We ran GGA-PBE on PbCaTi2O6 (space group Cmcm) and found that its calculated smallest direct gap is 1.282 eV.

When MgHfTiO5 (space group Amm2, orthorhombic) is calculated with r²SCAN, the calculated smallest direct gap is 3.605 eV.